At the r2SCAN on HSE06 geometries level, a fluorine-on-carbon substitution paired with a vanadium-on-silicon substitution in 4H-carborundum (4H polytype, charge +2, spin 1, on the hexagonal site of C and the quasi-cubic site of Si, about C1 symmetry, nucleus: C with 3 Si at 1.86 to 1.87 Å and 1 V at 2.03 Å, 2.03 Å from the atom with the most spin) shows a net spin on the atom (in its Voronoi cell) of -0.007 electrons.
At the HSE level, the Al_Si–Te_Si pair in elemental silicon (charge 0, spin 1/2, about C3v symmetry, nucleus: Te with 3 Si at 2.62 Å and 1 Al at 2.69 Å, part of the defect, 2.62 Å from the atom with the most spin) (remark: the cell is far too small for this state) shows a net spin on the atom (in its Voronoi cell) of 0.026 electrons, a net s spin on the atom (in its PAW sphere) of 0.031 electrons, a net p spin on the atom (in its PAW sphere) of -0.009 electrons and a net d spin on the atom (in its PAW sphere) of 0.003 electrons.
At the r2SCAN on HSE06 geometries level, the F_O–Sc_Hf pair in m-hafnium(IV) oxide (charge +1, spin 1/2, on the O site with 3 Hf at a mean 2.08 Å, about C1 symmetry, nucleus: Hf with 7 O at 2.04 to 2.23 Å, 2.17 Å from the atom with the most spin) shows a net spin on the atom (in its Voronoi cell) of -0.015 electrons.
At the HSE level, Mn on Si's site in zinc-blende SiGe (F-43m) (an ordered alloy, charge -2, spin 5/2, about Td symmetry, nucleus: Si with 4 Ge at 2.39 to 2.40 Å, 7.88 Å from the atom with the most spin, mean of 12 alike) shows a net spin on the atom (in its Voronoi cell) of 0.003 electrons and a net p spin on the atom (in its PAW sphere) of 0.001 electrons.
At the DD-PBE0 on HSE06 geometries level, the Cl_O–Si_Zr pair in monoclinic zirconium(IV) oxide (P21/c, no. 14) (charge 0, spin 1/2, on the O site with 3 Zr at a mean 2.09 Å, about C1 symmetry, nucleus: Zr with 6 O at 2.11 to 2.30 Å and 1 Cl at 2.54 Å, with the most spin) (remark: this charge is never the stable one) shows a net spin on the atom (in its Voronoi cell) of 0.341 electrons.
At the PBEsol on HSE06 geometries level, W_Ga in gallium monophosphide (charge +1, spin 1, about Td symmetry, nucleus: Ga with 4 P at 2.35 to 2.40 Å, 3.89 Å from the atom with the most spin, mean of 12 alike) shows a net spin on the atom (in its Voronoi cell) of 0.026 electrons.
According to DD-PBE0 on HSE06 geometries, Au_Sn in rutile tin(IV) oxide (P42/mnm, no. 136) (charge -1, spin 1, about D2h symmetry, nucleus: Sn with 6 O at 2.02 to 2.08 Å, 3.73 Å from the atom with the most spin, mean of 4 alike) (remark: the ground state is unsure) has a net spin on the atom (in its Voronoi cell) of 0.003 electrons.
According to HSE, the F_O–V_O pair in hexagonal lanthanum sesquioxide (P-3m1, no. 164) (charge -2, spin 3/2, on the O site with 6 La at a mean 2.73 Å and the O site with 4 La at a mean 2.39 Å, about Cs symmetry, nucleus: La with 6 O at 2.40 to 3.05 Å, 3.76 Å from the atom with the most spin) (remark: the ground state is unsure) has a net spin on the atom (in its Voronoi cell) of 0.360 electrons, a net s spin on the atom (in its PAW sphere) of 0.004 electrons, a net p spin on the atom (in its PAW sphere) of 0.015 electrons, a net d spin on the atom (in its PAW sphere) of 0.124 electrons and a net f spin on the atom (in its PAW sphere) of 0.019 electrons.
At the DD-PBE0 on HSE06 geometries level, Ni_Al in aluminium nitride (charge -1, spin 1, about Cs symmetry, nucleus: Ni with 4 N at 2.01 to 2.03 Å, part of the defect and with the most spin) shows a net spin on the atom (in its Voronoi cell) of 1.707 electrons.
According to r2SCAN on HSE06 geometries, S on O's site next to S on O's site in β-Ga2O3 (C2/m) (charge +1, spin 1/2, on the O site with 3 Ga at a mean 1.91 Å and the O site with 3 Ga at a mean 1.91 Å, about Ci symmetry, nucleus: Ga with 4 O at 1.83 to 1.86 Å, 4.77 Å from the atom with the most spin, mean of 2 alike) (remark: this charge is never the stable one) has a net spin on the atom (in its Voronoi cell) of 0.003 electrons.
According to HSE, the N_O–Ti_Mg pair in magnesium monoxide (charge -1, spin 1, about C2 symmetry, nucleus: Ti with 1 N at 2.08 Å and 5 O at 2.19 to 2.20 Å, part of the defect and with the most spin) has a net spin on the atom (in its Voronoi cell) of 1.656 electrons, a net s spin on the atom (in its PAW sphere) of 0.010 electrons, a net p spin on the atom (in its PAW sphere) of 0.011 electrons and a net d spin on the atom (in its PAW sphere) of 1.560 electrons.
According to PBEsol on HSE06 geometries, the Si_As–V_As pair in gallium monoarsenide (charge +1, spin 1/2, about Cs symmetry, nucleus: Si with 4 Ga at 2.35 to 2.42 Å, part of the defect, 6.15 Å from the atom with the most spin) (remark: this charge is never the stable one) has a net spin on the atom (in its Voronoi cell) of 0.003 electrons.
According to r2SCAN on HSE06 geometries, Cd_Si in β-trisilicon tetranitride (charge 0, spin 1, about Cs symmetry, nucleus: Cd with 4 N at 2.03 to 2.13 Å, part of the defect, 2.1 Å from the atom with the most spin) has a net spin on the atom (in its Voronoi cell) of 0.041 electrons.
According to HSE, the W_Hf–O_i pair in ordered Hf0.5Zr0.5O2 (Pc, no. 7) (polar orthorhombic phase, Hf and Zr in alternate (001) planes, charge -1, spin 1/2, about C1 symmetry, nucleus: Zr with 7 O at 2.05 to 2.28 Å, 3.48 Å from the atom with the most spin) has a net spin on the atom (in its Voronoi cell) of 0.009 electrons, a net s spin on the atom (in its PAW sphere) of 0.003 electrons and a net d spin on the atom (in its PAW sphere) of 0.006 electrons.
According to HSE, Hf on Al's site next to Mg on Al's site in theta-Al2O3 (C2/m) (charge -1, spin 1/2, on the Al site with 6 O at a mean 1.93 Å and the Al site with 6 O at a mean 1.93 Å, about C1 symmetry, nucleus: Al with 6 O at 1.82 to 1.94 Å, 3.04 Å from the atom with the most spin) has a net spin on the atom (in its Voronoi cell) of 0.011 electrons, a net s spin on the atom (in its PAW sphere) of 0.007 electrons, a net p spin on the atom (in its PAW sphere) of 0.003 electrons and a net d spin on the atom (in its PAW sphere) of 0.002 electrons.
At the HSE level, the Mo_In–Si_In pair in bixbyite diindium trioxide (charge +2, spin 1, on the In site with 6 O at a mean 2.19 Å and the In site with 6 O at a mean 2.19 Å, about C1 symmetry, nucleus: Mo with 6 O at 1.92 to 2.27 Å, part of the defect and with the most spin) shows a net spin on the atom (in its Voronoi cell) of 1.611 electrons, a net s spin on the atom (in its PAW sphere) of 0.007 electrons, a net p spin on the atom (in its PAW sphere) of -0.001 electrons, a net d spin on the atom (in its PAW sphere) of 1.466 electrons and a net f spin on the atom (in its PAW sphere) of 0.002 electrons.